In-Ga-O in the amorphous phase (In:Ga at. ratio 1:1), O atom (neighbours Ga at 1.88 Å (which has 4 O), Ga at 1.89 Å (5 O), Ga at 1.92 Å (4 O); 2.36 Å from the defect) at interstitial H (charge -1; as H on metal; nearest metals Ga at 1.7 Å, Ga at 2.0 Å, In at 3.1 Å, In at 3.1 Å and In at 3.3 Å) / LAK ΔSCF on r2SCAN geometries (remark: not checked against measurements; a learned potential made the glass; usually not the lowest form at this charge; without the cell's charged background, about 0.2 eV higher per unit of positive charge) / oxygen 1s core-level binding energy minus its mean value in the film without defects: 0.36 eV
In-Zn-O in the amorphous phase (In:Zn at. ratio 2:1), O atom (neighbours In at 2.00 Å (which has 4 O), In at 2.08 Å (5 O), In at 2.11 Å (5 O)), pristine structure from quench run 7 / HSE06 ΔSCF on r2SCAN geometries (remark: not checked against measurements; a learned potential made the glass) / oxygen 1s core-level binding energy minus its mean value in the film without defects: 0.06 eV
clean (110) surface of tungsten, O atom (bonded to C and Si, and to W of the surface; one of 2 alike) of intact adsorbed Si(OEt)4, at a coverage of 0.88/nm² / r2SCAN ΔSCF on r2SCAN+rVV10 geometries (remark: not checked against measurements; partly dissociated, with a bond stretched by over 18%; at best metastable, as a reacted form is lower) / core-level O 1s binding-energy shift (relative to O bonded to C and Si in gaseous Si(OEt)4, after adding the adsorbate-free surface's work function): -0.48 eV / initial-state part of the O 1s shift (relative to O bonded to C and Si in gaseous Si(OEt)4, after adding the adsorbate-free surface's work function): 2.28 eV / final-state (screening) part of the O 1s shift (relative to O bonded to C and Si in gaseous Si(OEt)4, after adding the adsorbate-free surface's work function): -2.76 eV
a-HfO2 on monolayer MoS2, O atom (bonded to 1 H at 0.97 Å and 2 Hf at 2.10 to 2.19 Å; bonded to the added H; 1.0 Å into the amorphous HfO2 from the interface) at Cl on S's site with added H (charge +2; 0.6 Å into the monolayer MoS2 from the interface) in a stack / PBEsol ΔSCF on HSE06+D3(BJ) geometries (remark: atoms' shifts narrowly missed their lab check; one small model of the interface) / O 1s BE shift (reference: mean peak position inside the amorphous HfO2, defect absent): 1.51 eV / initial-state component of the O 1s binding-energy shift, referenced to the average peak position inside the pristine a-HfO2: 1.06 eV / final-state contribution to the O 1s core-level shift relative to the mean line inside defect-free amorphous HfO2: 0.45 eV
a-In–Ga–Zn–O with cation ratio In:Ga:Zn = 3:1:1, O atom (neighbours Ga at 1.90 Å (which has 4 O), In at 2.15 Å (5 O), In at 2.32 Å (6 O), In at 2.32 Å (6 O); 2.04 Å from the defect) at an O vacancy (charge +2; the missing O was bonded to 2 In and 1 Ga; nearest metals Ga at 1.8 Å, In at 2.0 Å, In at 2.5 Å, In at 3.4 Å and Zn at 3.5 Å) / HSE06 ΔSCF on r2SCAN geometries (remark: not checked against measurements; a learned potential made the glass; includes a lasting rearrangement of the glass; without the cell's charged background, about 0.2 eV higher per unit of positive charge) / oxygen 1s core-level binding energy minus its mean value in the film without defects: 0.72 eV
amorphous HfO2/amorphous In3GaZn2O8 heterostructure, O atom (bonded to 3 Hf at 2.13 to 2.23 Å; 2.4 Å from the defect's centre; 2.5 Å into the amorphous HfO2 from the interface) at an O vacancy (charge 0; 0.4 Å into the amorphous HfO2 from the interface) in a stack / HSE06 ΔSCF (remark: atoms' shifts narrowly missed their lab check; one small model of the interface) / O 1s binding energy shift with respect to the same atom without the defect: -0.05 eV
monoclinic gallium oxide, K incorporated on the Ga sublattice (KGa), charge -2, on the Ga site with 6 O at 1.94 to 2.07 Å, atom: O with 2 Ga at 1.76 Å and 1 K at 2.29 Å, 2.3 Å from the defect / r2SCAN ΔSCF (remark: such values missed their lab check) / oxygen 1s core-electron binding energy minus its value at the same site in the defect-free lattice: -1.90 eV / O 1s core-level binding energy shift relative to the average over O sites in the perfect crystal: -1.78 eV / initial-state O 1s binding-energy shift with respect to the corresponding site in the pristine crystal: -2.06 eV / final-state term of the O 1s CLS (referenced to the equivalent site in the defect-free bulk): 0.16 eV
a-In–Ga–Zn–O with cation ratio In:Ga:Zn = 2:1:3, O atom (neighbours In at 2.07 Å (which has 5 O), In at 2.12 Å (4 O), In at 2.16 Å (5 O); 2.63 Å from the defect) at interstitial H (charge -1; as H on metal; nearest metals Ga at 1.6 Å, In at 2.1 Å, In at 2.9 Å, Zn at 3.4 Å and Ga at 3.7 Å) / LAK ΔSCF on r2SCAN geometries (remark: not checked against measurements; a learned potential made the glass; usually not the lowest form at this charge; includes a lasting rearrangement of the glass; without the cell's charged background, about 0.2 eV higher per unit of positive charge) / oxygen 1s core-level binding energy minus its mean value in the film without defects: -0.90 eV
In-Ga-O in the amorphous phase (In:Ga at. ratio 1:5), O atom (neighbours Ga at 1.77 Å (which has 4 O), Ga at 1.78 Å (4 O); 3.11 Å from the defect) at interstitial H (charge -1; as H on metal; nearest metals Ga at 1.5 Å, In at 2.5 Å, Ga at 2.8 Å, Ga at 2.9 Å and Ga at 3.2 Å) / HSE06 ΔSCF on r2SCAN geometries (remark: not checked against measurements; a learned potential made the glass; usually not the lowest form at this charge; without the cell's charged background, about 0.2 eV higher per unit of positive charge) / oxygen 1s core-level binding energy minus its mean value in the film without defects: -0.55 eV
SiO2 on Si(001) (model 3), O atom (bonded to 2 Si at 1.62 to 1.64 Å with an angle of 144°; 4.1 Å from the defect's centre; 0.6 Å into the amorphous SiO2 from the interface) at a Si vacancy with added H (charge 0; spin moment 1 μB; 3.0 Å into the Si from the interface) in a stack / r2SCAN ΔSCF on HSE06 geometries (remark: atoms' shifts narrowly missed their lab check; one small model of the interface; the mean of any spin-split line; atoms move off their sites) / O 1s BE shift (reference: mean peak position inside the amorphous SiO2, defect absent): -0.81 eV
HfO2(-111) (monoclinic, hydroxylated, 2.3 terminal OH nm⁻² + 2.3 bridging OH nm⁻²), O atom (bonded to C and Si) of intact adsorbed SiPh(OMe)3, at a coverage of 0.76/nm² / PBEsol ΔSCF on r2SCAN+rVV10 geometries (remark: not checked against measurements) / core-level O 1s binding-energy shift (relative to O bonded to C and Si in gaseous SiPh(OMe)3, 1.42 and 1.63 Å from its heavy neighbours): -1.24 eV
amorphous HfO2/amorphous InGaZnO4 heterostructure, O atom (bonded to 1 Zn at 1.96 Å and 2 Hf at 1.98 to 2.36 Å; 2.1 Å into the amorphous HfO2 from the interface) in a stack / PBEsol ΔSCF on HSE06 geometries (remark: atoms' shifts narrowly missed their lab check; one small model of the interface) / O 1s core-electron binding energy shift (ΔCEBE), with the a-HfO2 interior average set to zero: -0.31 eV / ΔE_B(O 1s, initial state) relative to the amorphous HfO2 interior mean: -0.13 eV / O 1s binding-energy shift due to final-state effects (reference: average line inside the amorphous HfO2 film): -0.18 eV